In₂Lu₆O₅S₇ (No. 1) by r²SCAN+D3(BJ) (remark: doubtful: it includes the strain energy of another functional's geometry) -> Lu₃InO₆–Lu₃InS₆ mixing energy (R3̄ endmembers as reference) 118.7 meV per atom